Simulation summary

tetragonal LaIrSiP (space group P4/nmm), neutral P vacancy, 32-atom supercell, referenced to the pure elements by r²SCAN -> formation energy E_f 2.0 eV
CsAgPbF6 (space group P312) by GGA-PBEsol -> E_f -2.0 eV/atom
monoclinic GaAl₆NP₆ (space group Cm), As on the P site (site 5 of 6), 1 out of 18 by HSEsol -> calculated maximum bandgap in the neighbourhood of the Fermi energy 1.459 eV, calculated E_LUMO − E_HOMO 1.459 eV
tetragonal Sr₂Ca₂Bi₂S (space group I4/mmm) by PET-MAD-S 1.6 (machine-learned potential) (remark: without LO-TO splitting) -> highest phonon wavenumber at q = 0 (without LO–TO splitting) 380 1/cm
MgPSe3, Bi substituting for Se in a sheet, 1 in 24 by rev-vdW-DF2 (remark: doubtful) -> conduction band minimum below the vacuum level 5.1 eV
tetragonal W₅Mo₃ (space group P4/mmm), neutral Mo vacancy (site 2 of 2), 32-atom supercell by OFR2 -> density of states within about 0.4 eV of the Fermi energy 0.582 states/eV per atom
tetragonal BaIr₂Sn₂ (space group I4/mmm), (100) face, thickness t = 8.9 Å by r²SCAN (remark: doubtful: it includes the strain energy of another functional's geometry) -> γ_surf 0.9 J/m2
orthorhombic Ca₃Zn₉InGa₂ (space group Fmm2) by r²SCAN -> mean In–neighbor distance (5 nearest neighbors) 2.691 Å
VRh4Pt4 (space group I4/mmm), (100) surface, 8.1 Å film by HSE -> density of states within about 0.2 eV of the Fermi energy 0.596 states/eV per atom
trigonal Hf₂Mo₂C₃Si (space group P3m1) by r²SCAN -> density of states within about 0.4 eV of the Fermi energy 0.409 states/eV per atom
Ce2Si7 (space group Cmmm) by r2SCAN+SOC (remark: doubtful: it includes the strain energy of another functional's geometry) -> E_f -0.3 eV/atom
ZrTi4Pt (space group Cmmm) by GGA-PBEsol -> density of states within about 0.4 eV of the Fermi energy 1.245 states/eV per atom, mixing energy relative to Ti₅Pt and Zr₅Pt in the Cmmm structure 4.815 meV atom⁻¹
rhombohedral BiAs₃ (space group R3̄m) by DFT-LDA -> density of states within about 0.4 eV of the Fermi energy 0.229 states/eV per atom
orthorhombic TaCo₆Al₅ (space group Cmmm), neutral Al vacancy (site 3 of 3), 36-atom supercell by r²SCAN (remark: doubtful) -> density of states within about 0.4 eV of the Fermi energy 0.398 states/eV per atom, spin polarization near the Fermi level 35.09 %, net spin magnetic moment per cell 4.694 μ_B, maximum spin magnetic moment on a single atom 0.904 μ_B
TiSbP3 (space group Pm) by GGA-PBEsol -> D_calc 4.794 g/cm³, nearest-neighbor distance averaged over all atoms 2.364 Å, unit-cell parameter a 5.340 Å, length of lattice vector b 3.226 Å, c-axis lattice parameter 5.727 Å, β (conventional cell) 112.8 degrees
rhombohedral CaScS₂ (space group R3̄m), neutral N at an interstitial site, 28-atom supercell by TASK -> density of states within about 0.4 eV of the Fermi energy 0.329 states/eV per atom
Sr2Pd3 (space group Cmce) by OFR2 (remark: doubtful: it includes the strain energy of another functional's geometry) -> E_f -0.6 eV/atom
Sr2SbBr (space group I41/amd), (001) surface, 10.0 Å film by r²SCAN -> calculated E_gap 1.4 eV
cubic CaZn (space group Pm3̄m), (110) face, thickness t = 20.4 Å by r²SCAN -> γ_surf 0.7 J/m2
LaYIrGa, (010)-oriented film, thickness ≈ 10 Å, indices referred to the ordered cell by HSE -> WF 2.9 eV
B5P2AsSb2 (space group R3m), (11-20) surface, 6.9 Å film by HSE -> conduction band minimum below the vacuum level 4.5 eV
tetragonal SrCaB₄C₄ (space group I422) by r2SCAN+rVV10 -> atomic volume 11 A^3/atom
pyroxene-type BiGaO₃, Zn on the Bi site, 1 out of 8 by r²SCAN -> energy of substitution 1.4 eV
tetragonal Ba₅InSi₂ (space group I4/mcm), neutral In vacancy, 32-atom supercell by MS1 -> density of states within about 0.4 eV of the Fermi energy 0.697 states/eV per atom
tetragonal AuCu₂AlS₄ (space group I4̄2m), neutral Al vacancy, 32-atom supercell, referenced to the pure elements by r²SCAN -> formation energy E_f 4.7 eV
A15 Cr₃Rh by DFT-LDA -> density of states within about 0.4 eV of the Fermi energy 1.423 states/eV per atom
cubic Nb₂VW (space group Fm3̄m), (110) face, thickness t = 6.7 Å by r²SCAN -> WF 4.7 eV
orthorhombic CdSiAsP (space group I2₁2₁2₁) by GW (G0W0 from r2SCAN) -> calculated E_gap 1.8 eV
Cs2CdPbO4 (space group P2/m) by r²SCAN -> bulk modulus K 79 GPa
Ba2SrCaTi4O12 (space group I4mm) by r2SCAN+rVV10 (remark: doubtful) -> effective mass of electrons 0.63 m0
trigonal TiNbMo (space group P3m1), Mn on the Mo site, 1 out of 9 by r2SCAN+rVV10 -> energy of substitution 0.6 eV
orthorhombic Pd₄Cu (space group Fmmm) by BEEF-vdW -> atomic volume 15 A^3/atom